1. Nd3CuGa3 (space group C2/m): r2SCAN r2SCAN plasma frequency 2.15 eV, r2SCAN square-wire resistivity ρ (w = 8 nm, T = 300 K) 133.1 micro-ohm cm, Ziman resistivity ρ_e-ph at T = 77 K 29.81 micro-ohm cm, Drude relaxation time at 300 K (r2SCAN) 7.4 fs, r2SCAN phonon-limited TCR at 300 K 0.345 % per K, r2SCAN electrical resistivity anisotropy ratio (max/min) 2.03